When a neutral Ge vacancy (site 1 of 2) in GeSi2N4 (Pm) (42-atom cell) is calculated with GGA-PBEsol, the mean outward shift of the defect site's first shell of neighbours is 0.014 Å and the largest shift of a host atom is 0.134 Å.